First-principles data

* MAX-phase Zr2InN(0001)/cubic KTaO3(110) stack, lattice match 2: r2SCAN+rVV10 shortest distance across 2.14 Å, interface dipole 0.602 eV